DFT results

DFT-r2SCAN gives ScHfRh2 (Fm-3m) an absorptive part of the interband relative permittivity at 3 eV of 7.4 and an absorptive part of the interband relative permittivity at 5 eV of 14.